DFT results

When the skutterudite Co₂Ge₃S₃ (0001) surface [R3̄] (NM calculation) is calculated with DFT-r2SCAN, the surface formation energy is 1.20 J m-2.

We ran r2SCAN+U on the CuIrO₂ (0001) surface [P6₃/mmc] (remark: may be polar) and found that its surface formation energy is 1.25 J m-2.

We ran DFT-r2SCAN on the ZnZr₈N₄ (210) surface [I4/m] and found that its surface formation energy is 1.88 J m-2.

When the Mo₆Ni₆C (100) surface [Fd3̄m] (NM calculation) is calculated with DFT-r2SCAN, the surface formation energy is 2.72 J m-2.

When the CaYZn₁₇ (112̄0) surface [R3m] is calculated with DFT-r2SCAN, the surface formation energy is 1.12 J m-2.

We ran DFT-r2SCAN on the (10-10) surface of BeAl2C2 [P63/mmc] and found that its surface formation energy is 1.39 J m-2.

We ran r2SCAN+rVV10 on the (102) surface of CuMg2AlTe4 [I-4] and found that its surface formation energy is 0.50 J m-2.

When the LiSr₃CdAsS₃ (112̄0) surface [R3m] is calculated with DFT-r2SCAN, the surface formation energy is 0.79 J m-2.